Calculated properties

Task: estimate the r2SCAN meta-GGA result for CaH2B2O5 [I-42m].
Answer: theoretical band gap 5.53 eV

Task: estimate the r²SCAN+D4 result for Se2S10 [#12].
Answer: enthalpy of formation 0.03 eV/atom

Q: What does r²SCAN+rVV10 give for NbGeSb [#129]?
A: The enthalpy of formation is -0.41 eV/atom.

Q: What does r2SCAN meta-GGA give for Li2BeSiO4 [Pc]?
A: The shear modulus μ is 79.2 GPa and the modulus of elasticity in tension is 193 GPa.

Q: What does DFT (PBE) give for CuIrDyGe2 [#129]?
A: The mass density is 10.47 g/cm^3, the energy relative to competing phases is 40 meV/atom and the DOS at the Fermi level is 0.45 per eV per atom.

Q: What does HSE06 hybrid DFT give for LiCuFe4O8 [R3m]?
A: The bandgap calculated with the HSE06 hybrid functional is 1.58 eV.

Q: What does r²SCAN+U give for KFeO2 (potassium ferrite) [#21]?
A: The mass density is 3.06 g/cm^3 and the energy relative to competing phases is 112 meV/atom.

Q: What does r2SCAN meta-GGA give for RhPt2Si [#123] (no spin)?
A: The bulk modulus is 263 GPa.

Task: estimate the r²SCAN+U result for Ba4Co2Sc2O11 [Cm].
Answer: mass density 5.38 g/cm^3

Q: What does DFT (PBE) give for Cu2MgS2 [P-3m1]?
A: The magnetic moment per atom is 0.00 μB/atom.

Task: estimate the r2SCAN meta-GGA result for MgBe4S5 [I-4].
Answer: magnetic moment per atom 0.00 μB/atom

Measurements on YbH2 (Pnma) find a formation enthalpy of -182 kJ/mol.
Q: What does DFT (PBE) give for PbCl2-type ytterbium dihydride?
A: The enthalpy of formation is -0.57 eV/atom.

Task: estimate the HSEsol result for Pb2BaF6 [#190].
Answer: enthalpy of formation -2.91 eV/atom

Task: estimate the the learned potential PET-OMat, at its own relaxed structure and not DFT's result for Tl4Sm3Li9 [#5].
Answer: volume after relaxation with a machine learning potential 21.81 Å^3/atom, E_f (MLIP energies, MLIP-relaxed geometries) -0.221 eV/atom and MLIP energy above competing phases (MLIP-relaxed structures) 35 meV/atom

Q: What does r2SCAN meta-GGA give for B2 CuZr?
A: The largest atomic magnetic moment is 0.41 μB, the magnetisation μ_0M is 0.26 T and the abs((N_↑ − N_↓)/(N_↑ + N_↓)) at E_F is 3 %.

Task: estimate the r²SCAN+rVV10 result for InMgF3 [#148].
Answer: enthalpy of formation -3.03 eV/atom

Task: estimate the r2SCAN meta-GGA result for BeRh2 [#139].
Answer: mass density 10.22 g/cm^3, atomisation energy per atom 5.27 eV/atom and DOS at the Fermi level 1.031 per eV per atom

Q: What does HSE06 hybrid DFT give for PtICl [C2/c]?
A: The theoretical minimum direct band gap is 2.20 eV.

Task: estimate the DFT (PBE) result for Zr5B6H4 [#166].
Answer: enthalpy of formation -0.83 eV/atom

Task: estimate the r²SCAN+rVV10 result for Mo2LiO4 [#2].
Answer: average volume per atom 10.7 Å^3/atom

Task: estimate the G0W0 from r²SCAN result for KHSeO3 (potassium hydrogen selenite) [#2].
Answer: smallest direct energy gap from single-shot GW with r²SCAN orbitals and eigenvalues 7.42 eV and ΔE_g (direct minus fundamental, G0W0 from r²SCAN) 0.22 eV

Q: What does DFT (PBEsol) give for BeFe2B2 [#127]?
A: The magnetic moment per atom is 0.39 μB/atom.

Q: What does PBEsol+DMFT at 600 K with a fixed double counting, paramagnetic give for CuCo2 [#164] (double counting: fixed, kelvin: 600)?
A: The band gap of the paramagnetic state from DMFT is 0.0 eV, the DMFT mass renormalization is 2.1, the Sommerfeld parameter γ per f.u. in dynamical mean-field theory (DMFT) is 31.0 mJ/(mol K²), the max. long-lived local moment m_z (DMFT, PM phase) is 0.7 μB and the max. local √⟨m_z²⟩ (DMFT) is 1.60 μB.

Task: estimate the r2SCAN meta-GGA result for Pb2IrBa5 [#69].
Answer: magnetic moment per atom 0.00 μB/atom

Q: What does DFT (PBE) give for SnRh2La [#63]?
A: The mass density is 9.17 g/cm^3, the energy relative to competing phases is 104 meV/atom, the atomisation energy per atom is 5.32 eV/atom and the DOS at the Fermi level is 0.61 per eV per atom.

Q: What does DFT (PBE) give for LaGdAsTe [P21/m]?
A: The average volume per atom is 29.9 Å^3/atom.

Q: What does DFT (PBEsol) give for EuBa2O3 [#166]?
A: The Hubbard-I promotion energy of an f electron into empty conduction states is 1.0 eV.

Task: estimate the r2SCAN meta-GGA result for Mn4Sr3Si2As2 [#139].
Answer: largest atomic magnetic moment 3.87 μB, magnetisation μ_0M 0.00 T, abs((N_↑ − N_↓)/(N_↑ + N_↓)) at E_F 0.0 % and energy change from FM to the most stable non-FM ordering -334 meV per magnetic atom

Task: estimate the r²SCAN+U result for FeCa2SbO6 [#146].
Answer: largest atomic magnetic moment 4.01 μB, magnetisation μ_0M 0.00 T and energy change from FM to the most stable non-FM ordering -27.1 meV per magnetic atom

Task: estimate the HSE06 hybrid DFT result for GaScMgO4 [#160].
Answer: theoretical band gap 5.01 eV

Task: estimate the DFT (PBE) result for Hf3Ta2Ir3 [P63/mcm].
Answer: theoretical band gap 0.00 eV

Task: estimate the r²SCAN+rVV10 result for Dy3AlC [Pm-3m].
Answer: enthalpy of formation -0.54 eV/atom